{"compound": "clean Ir(111) surface", "system": "Si atom (bonded to 2 H and 2 N) of intact adsorbed SiH2(NEt2)2, θ = 0.63 nm⁻²", "method": "PBEsol ΔSCF on r2SCAN+rVV10 geometries", "remark": "its lab check passed, but had no case like this; at best metastable, as a reacted form is lower; a charge-transfer final state, so the main line may lie higher", "E_B(Si 2p3/2) (E_F = 0, calibrated to one experimental line) [eV]": 100.68}
{"compound": "H-terminated Si(001)-(2×1) under +3.0% biaxial strain", "system": "neutral Pb atom on Si's site, lateral cell area of 2.51 nm²", "method": "rev-vdW-DF2//r2SCAN+rVV10", "remark": "r2SCAN+rVV10 missed its lab check", "segregation energy from layer 9 to layer 6, negative if favorable [eV]": -0.02}